Calculated properties

compound  system  functional  remark  bond length Se-H [Å]  bond length Se-Zr (to the surface) [Å]  shortest hydrogen-bond length from H to its acceptor (accepted from O) [Å]  height above the adsorbate-free surface's top heavy atom [Å]
hydroxyl-covered monoclinic ZrO₂(1̄11) with a bridging OH density of 4.5 × 10¹⁴ cm⁻²  Se atom (in HSe; bonded to H, and to Zr of the surface; accepting 2 H bonds from O) of reacted H2Se (split into HSe (on Zr) and H (on O)), θ = 0.75 nm⁻²  r²SCAN+rVV10  other products may be lower  1.47  2.77  2.27  1.1